Simulation summary

CoNi5 (space group P2/m), (001) surface, 18.0 Å film by vdW-DF-cx -> vacuum work function 5.03 eV
TiNi2Si6 (space group P-3m1), Sc substituting for Ti, 1 in 4 by DFT (LDA) -> near-Fermi-level density of states (DOS, window half-width ≈ 0.4 eV) 0.364 states/eV per atom
InGa3Te3S (space group Cm) by rev-vdW-DF2 -> atomic volume 29.7 Å3/atom
ZnCdMgSe3 (space group P3m1), neutral Zn vacancy, 54-atom cell by r²SCAN+D3(BJ)-ATM (remark: doubtful: the moment doesn't fit the electron count, so bands are partly filled on this k-mesh) -> theoretical largest Eg near the Fermi energy 1.616 eV, theoretical energy separation between the highest filled and lowest empty states 0.000 eV
ZnSr2Sb2 (space group Ibam) by r²SCAN+D3(BJ)-ATM -> theoretical largest Eg near the Fermi energy 0.228 eV, theoretical energy separation between the highest filled and lowest empty states 0.228 eV
Au5Pd7 (space group C2/m) by r²SCAN+rVV10+SOC -> theoretical energy band gap 0.00 eV
Mo2S2SeTe (space group Cm), freestanding sheet, 1 layer by r²SCAN+D3(BJ) -> CBM effective mass 0.55 mₑ
B27 titanium monosilicide, (110) face, 9.5 Å film by vdW-DF-cx (remark: doubtful: it includes the strain energy of another functional's geometry) -> surface energy σ 2.23 J/m2
Zn6MgS6Se (space group R3m), neutral interstitial O atom, 42-atom cell by DFT-PBEsol -> theoretical largest Eg near the Fermi energy 1.675 eV, theoretical energy separation between the highest filled and lowest empty states 1.675 eV
NiV3 (space group Pm-3n), Pb atom occupying a Ni lattice site, 1 in 8 by DFT-r2SCAN -> near-Fermi-level density of states (DOS, window half-width ≈ 0.4 eV) 1.265 states/eV per atom
Cu2MgCaP2 (space group P-3m1), (11-20) face, 7.9 Å film by DFT-PBEsol -> surface energy σ 0.97 J/m2
InAuNi2 (space group P4/mmm), neutral Ni vacancy, 32-atom cell, from the pure elements by MACE-MPA-0 (machine-learned potential) -> formation energy 0.27 eV
ordered Mg0.5Zn0.5Se (space group Pna2_1), (010) face, 8.2 Å film by GAM -> theoretical Eg^dir 2.530 eV
U2RbKO6 (space group Fm-3m), neutral Rb vacancy, 40-atom cell by DFT-PBEsol -> theoretical largest Eg near the Fermi energy 2.043 eV, theoretical energy separation between the highest filled and lowest empty states 0.000 eV
Cd3HgZnS5 (space group P1), Ga substituting for Cd (site 1 of 3), 1 in 9 by r²SCAN+SOC -> substitution energy 0.84 eV
cotunnite-type MnF2 (space group Pnma), (010) surface, 10.5 Å film by HSEsol (remark: not the ground state) -> magnetic moment 1.67 Bohr magnetons per atom